First-principles data

Nb8Ir (space group I4/mmm), (100) surface, 14.5 Å film by MS1 (remark: doubtful: it includes the strain energy of another functional's geometry) => surface energy 2.88 J/m2
La2Pd6P(0001) surface (space group R-3m), thickness t = 5.7 Å by HISS => calculated band gap 0.00 eV